Simulation summary

Within DFT (PBEsol), YScO4 (Cm) (+1% biaxial strain in the (001) plane, other dimensions held) is found to have a computed band gap Eg of 3.43 eV.
Within r2SCAN meta-GGA, alpha-Zn2V2O7 (in the unit cell of Ni2V2O7) is found to have a computed band gap Eg of 2.75 eV.
Within HSE06 hybrid DFT, tetragonal Cr3PtN (P-4m2) is found to have a computed band gap Eg of 0.00 eV.
Ca4Ni4Si3Ge (R3) was studied in HSE12s, where its computed band gap Eg equals 0.00 eV.
rhombohedral Na2LiWO3Cl3 (R3) was studied in DSH, where its computed band gap Eg equals 6.28 eV.
Within r2SCAN meta-GGA, monoclinic ordered Ta0.5Nb0.5Pd3 (P2_1/m) (under an applied pressure of 2 GPa) is found to have a computed band gap Eg of 0.00 eV.
Within HSE06 hybrid DFT, cubic Sr2FeWO6 (Fm-3m) (without spin polarization) is found to have a computed band gap Eg of 2.46 eV.
tetragonal Sn2NbPbO6 (P4mm) (in the unit cell of Sn2TiPbO6) was studied in PBEsol+DMFT, where its computed band gap Eg equals 0.00 eV.
rhombohedral Nb2Co3Cu (R-3m) was studied in AM05, where its computed band gap Eg equals 0.00 eV.
Within r2SCAN meta-GGA, tetragonal Ti2Nb3Ru5 (P4/mmm) (+1.5% [001]/[110] shear strain) is found to have a computed band gap Eg of 0.00 eV.
tetragonal HfRhIn5 (P4/mmm) (under an applied pressure of 2 GPa) was studied in HSE06 hybrid DFT, where its computed band gap Eg equals 0.00 eV.
Within LC-ωPBE, CS2 (R-3c) (at 1 GPa) is found to have a computed band gap Eg of 8.86 eV.